We ran RPBE on Zn diffusion along the (10-11)[1-210] symmetric tilt grain boundary in hcp Ru (remark: the same calculation in r2SCAN missed its lab check) and found that its migration barrier of the Zn_Ru–V_Ru complex in the [1-210] direction is 1.73 eV and its migration barrier of the Zn_Ru–V_Ru complex in the [10-1-2] direction is 2.34 eV.